rutile GeO2 (P42/mnm), Sb on Ge's site next to a vacancy of Ge, charge -2, spin 1/2, about C1 symmetry, nucleus: Ge with 6 O at 1.74 to 1.96 Å, 1.91 Å from the atom with the most spin by DD-PBE0 on HSE06 geometries (remark: the isotropic part lacks core polarization) => isotropic component of the germanium-73 hyperfine tensor 10.7 MHz, uniaxial part (A∥ − A<sub>iso</sub>)/2 of the Ge-73 hyperfine tensor 0.26 MHz